DFT results

According to r2SCAN + SOC, AsOYZn in P4/nmm has a thermoelectric power of the undoped crystal at 900 K with density-of-states scattering of 493 uV/K.
According to r2SCAN + SOC, bismuth oxyselenide (Bi2O2Se) in C2/c (remark: The undoped crystal's own electrons and holes change the coefficient by 10 μV/K or more up to 10¹⁸ per cm³ at 900 K, and the second set's often at heavier doping and lower temperature too. Those values hang on the gap, and on giving electrons and holes the same relaxation time. r2SCAN usually makes a gap too narrow. HSE06 gives these bands a gap of 1.41 eV) has a thermoelectric power of the undoped crystal at 600 K with density-of-states scattering of -932 uV/K and a thermoelectric power of the undoped crystal at 900 K with density-of-states scattering of -624 uV/K.